Calculated properties

## bare θ-TaN(0001), ending in Ta, Mo atom (in F4Mo; bonded to 4 F, and to Ta of the surface) of reacted MoF6 (split into F4Mo (on Ta) and 2 × F (on Ta)), coverage 1.12 per nm²
r2SCAN ΔSCF on r2SCAN+rVV10 geometries results
remark: not checked against measurements; the surface is metastable, as it has a lower form; other products may be lower; less sure for a transition metal in a compound
XPS chemical shift of Mo 3d5/2 vs. Mo bonded to 6 F in MoF$_6$(g) (adsorbate-free surface work function added): -9.31 eV
Mo 3d5/2 binding-energy shift excluding final-state relaxation, with the pre-adsorption surface work function added (reference: Mo bonded to 6 F in gas-phase MoF$_6$): -4.84 eV
final-state (FS) term of the Mo 3d5/2 CLS (ref. Mo bound to 6 F in MoF$_6$ gas, adsorbate-free surface WF added): -4.47 eV

## α-cristobalite SiO2(101) with 2.4 OSiMe3 and 2.4 OH per nm², Mo atom (bonded to 5 Cl, and to O of the surface) of intact adsorbed MoCl5, coverage 0.61 per nm²
r2SCAN ΔSCF on r2SCAN+rVV10 geometries results
remark: not checked against measurements; one of several forms of this termination; less sure, as electrons probably drifted into a level that the hole pulls down; about the mean of a spin-split line; functionals disagree widely; less sure for a transition metal in a compound
Mo 3d5/2 chemical shift relative to Mo bonded to 6 C in gas-phase hexacarbonylmolybdenum(0): 2.45 eV
final-state (screening) part of the Mo 3d5/2 shift (relative to Mo bonded to 6 C in gaseous hexacarbonylmolybdenum): -1.15 eV

## hexagonal La$_2$O$_3$ with a bare (0001) surface, Mo atom (bonded to 2 O and 2 Cl, and to O of the surface) of intact adsorbed MoO2Cl2, coverage 0.83 per nm²
r2SCAN ΔSCF on r2SCAN+rVV10 geometries results
remark: not checked against measurements; a little less sure, as it converged slowly; less sure for a transition metal in a compound
chemical shift of the molybdenum 3d5/2 binding energy relative to Mo with 2 O and 2 Cl neighbours in MoO$_2$Cl$_2$ vapour: -2.62 eV
Mo 3d5/2 binding energy shift due to final-state effects (reference: Mo attached to 2 O and 2 Cl in an isolated MoO$_2$Cl$_2$ molecule): -1.66 eV